Crystal, Symmetry, Functional, Result
Rh3SrP2, C2/m, r2SCAN, orbital-resolved DOS at E_F for Sr 4d (eV⁻¹ per Sr atom) 0.20; orbital-resolved DOS at E_F for Rh 4d (eV⁻¹ per Rh atom) 0.49; orbital-resolved DOS at E_F for P 3p (eV⁻¹ per P atom) 0.25
Ir2FeBa4O10, Cmc21, r2SCAN+U, orbital-resolved DOS at E_F for Ba 5d (eV⁻¹ per Ba atom) 0.037; orbital-resolved DOS at E_F for Fe 3d (eV⁻¹ per Fe atom) 0.044; orbital-resolved DOS at E_F for Ir 5d (eV⁻¹ per Ir atom) 0.87; orbital-resolved DOS at E_F for O 2p (eV⁻¹ per O atom) 0.18
In4Pd3Ir, P4/mmm, r2SCAN, orbital-resolved DOS at E_F for Ir 5d (eV⁻¹ per Ir atom) 0.36; orbital-resolved DOS at E_F for Pd 4d (eV⁻¹ per Pd atom) 0.18; orbital-resolved DOS at E_F for In 5s (eV⁻¹ per In atom) 0.057; orbital-resolved DOS at E_F for In 5p (eV⁻¹ per In atom) 0.23
Pt9ZrY2, P4/mmm, r2SCAN, orbital-resolved DOS at E_F for Y 4d (eV⁻¹ per Y atom) 0.15; orbital-resolved DOS at E_F for Zr 4d (eV⁻¹ per Zr atom) 0.20; orbital-resolved DOS at E_F for Pt 5d (eV⁻¹ per Pt atom) 0.55
Fe3Yb2Si5, P4/mnc, r2SCAN, orbital-resolved DOS at E_F for Yb 5d (eV⁻¹ per Yb atom) 0.29; orbital-resolved DOS at E_F for Yb 4f (eV⁻¹ per Yb atom) 0.92; orbital-resolved DOS at E_F for Fe 3d (eV⁻¹ per Fe atom) 0.78; orbital-resolved DOS at E_F for Si 3p (eV⁻¹ per Si atom) 0.13
Cu2Sc, I4/mmm, r2SCAN, orbital-resolved DOS at E_F for Sc 3d (eV⁻¹ per Sc atom) 0.53; orbital-resolved DOS at E_F for Cu 3d (eV⁻¹ per Cu atom) 0.042
CaBa14Na14N6, Fm-3m, r2SCAN, orbital-resolved DOS at E_F for Ba 5d (eV⁻¹ per Ba atom) 0.45; orbital-resolved DOS at E_F for Ca 3d (eV⁻¹ per Ca atom) 0.018; orbital-resolved DOS at E_F for N 2p (eV⁻¹ per N atom) 0.11
Ag3PdSr, P21/m, r2SCAN, orbital-resolved DOS at E_F for Sr 4d (eV⁻¹ per Sr atom) 0.38; orbital-resolved DOS at E_F for Pd 4d (eV⁻¹ per Pd atom) 0.15; orbital-resolved DOS at E_F for Ag 4d (eV⁻¹ per Ag atom) 0.035
Hf2BN, Cmcm, r2SCAN, orbital-resolved DOS at E_F for Hf 5d (eV⁻¹ per Hf atom) 0.39; orbital-resolved DOS at E_F for B 2p (eV⁻¹ per B atom) 0.070; orbital-resolved DOS at E_F for N 2p (eV⁻¹ per N atom) 0.064
B2 IrLu, Pm-3m, r2SCAN, orbital-resolved DOS at E_F for Lu 5d (eV⁻¹ per Lu atom) 0.12; orbital-resolved DOS at E_F for Lu 4f (eV⁻¹ per Lu atom) 0.001; orbital-resolved DOS at E_F for Ir 5d (eV⁻¹ per Ir atom) 0.43
Au2CuBa2, C2/m, r2SCAN, orbital-resolved DOS at E_F for Ba 5d (eV⁻¹ per Ba atom) 0.79; orbital-resolved DOS at E_F for Cu 3d (eV⁻¹ per Cu atom) 0.064; orbital-resolved DOS at E_F for Au 5d (eV⁻¹ per Au atom) 0.044
Au4MgCa3, P4/mmm, r2SCAN, orbital-resolved DOS at E_F for Ca 3d (eV⁻¹ per Ca atom) 0.61; orbital-resolved DOS at E_F for Au 5d (eV⁻¹ per Au atom) 0.046
Sr2Y2Ge2O, I4/mmm, r2SCAN, orbital-resolved DOS at E_F for Sr 4d (eV⁻¹ per Sr atom) 0.030; orbital-resolved DOS at E_F for Y 4d (eV⁻¹ per Y atom) 0.077; orbital-resolved DOS at E_F for Ge 4s (eV⁻¹ per Ge atom) 0.004; orbital-resolved DOS at E_F for Ge 4p (eV⁻¹ per Ge atom) 0.17; orbital-resolved DOS at E_F for O 2p (eV⁻¹ per O atom) 0.013
Ti3Ni2Al, Pmc21, r2SCAN, orbital-resolved DOS at E_F for Ti 3d (eV⁻¹ per Ti atom) 0.82; orbital-resolved DOS at E_F for Ni 3d (eV⁻¹ per Ni atom) 0.26; orbital-resolved DOS at E_F for Al 3p (eV⁻¹ per Al atom) 0.16
PdTi6N, P-1, r2SCAN, orbital-resolved DOS at E_F for Ti 3d (eV⁻¹ per Ti atom) 0.95; orbital-resolved DOS at E_F for Pd 4d (eV⁻¹ per Pd atom) 0.26; orbital-resolved DOS at E_F for N 2p (eV⁻¹ per N atom) 0.039
InMgSr3, Cmcm, r2SCAN, orbital-resolved DOS at E_F for Sr 4d (eV⁻¹ per Sr atom) 0.60; orbital-resolved DOS at E_F for In 5s (eV⁻¹ per In atom) 0.017; orbital-resolved DOS at E_F for In 5p (eV⁻¹ per In atom) 0.89
FeMnV4, C2/m, r2SCAN, orbital-resolved DOS at E_F for V 3d (eV⁻¹ per V atom) 0.61; orbital-resolved DOS at E_F for Mn 3d (eV⁻¹ per Mn atom) 0.30; orbital-resolved DOS at E_F for Fe 3d (eV⁻¹ per Fe atom) 0.24
In2Mg3Sc3, Pmmm, r2SCAN, orbital-resolved DOS at E_F for Sc 3d (eV⁻¹ per Sc atom) 1.13; orbital-resolved DOS at E_F for In 5s (eV⁻¹ per In atom) 0.011; orbital-resolved DOS at E_F for In 5p (eV⁻¹ per In atom) 0.45
Al4CuPd2Y, R-3m, r2SCAN, orbital-resolved DOS at E_F for Y 4d (eV⁻¹ per Y atom) 0.75; orbital-resolved DOS at E_F for Pd 4d (eV⁻¹ per Pd atom) 0.15; orbital-resolved DOS at E_F for Cu 3d (eV⁻¹ per Cu atom) 0.083; orbital-resolved DOS at E_F for Al 3p (eV⁻¹ per Al atom) 0.31
AgK3Te4, Immm, r2SCAN+rVV10, orbital-resolved DOS at E_F for Ag 4d (eV⁻¹ per Ag atom) 0.18; orbital-resolved DOS at E_F for Te 5s (eV⁻¹ per Te atom) 0.022; orbital-resolved DOS at E_F for Te 5p (eV⁻¹ per Te atom) 0.50
InIr2La2, Immm, r2SCAN, orbital-resolved DOS at E_F for La 5d (eV⁻¹ per La atom) 0.59; orbital-resolved DOS at E_F for La 4f (eV⁻¹ per La atom) 0.080; orbital-resolved DOS at E_F for Ir 5d (eV⁻¹ per Ir atom) 0.57; orbital-resolved DOS at E_F for In 5s (eV⁻¹ per In atom) 0.064; orbital-resolved DOS at E_F for In 5p (eV⁻¹ per In atom) 0.59
Cd2Sr5Sb5F, Cmcm, r2SCAN+rVV10, orbital-resolved DOS at E_F for Sr 4d (eV⁻¹ per Sr atom) 0.046; orbital-resolved DOS at E_F for Cd 4d (eV⁻¹ per Cd atom) 0.003; orbital-resolved DOS at E_F for Sb 5s (eV⁻¹ per Sb atom) 0.006; orbital-resolved DOS at E_F for Sb 5p (eV⁻¹ per Sb atom) 0.11; orbital-resolved DOS at E_F for F 2p (eV⁻¹ per F atom) 0.00
Gd2Co7-type Fe7Th2, -, r2SCAN, orbital-resolved DOS at E_F for Th 6d (eV⁻¹ per Th atom) 0.54; orbital-resolved DOS at E_F for Th 5f (eV⁻¹ per Th atom) 0.22; orbital-resolved DOS at E_F for Fe 3d (eV⁻¹ per Fe atom) 0.58
Rh6MgSi4, P-6m2, r2SCAN, orbital-resolved DOS at E_F for Rh 4d (eV⁻¹ per Rh atom) 0.43; orbital-resolved DOS at E_F for Si 3p (eV⁻¹ per Si atom) 0.14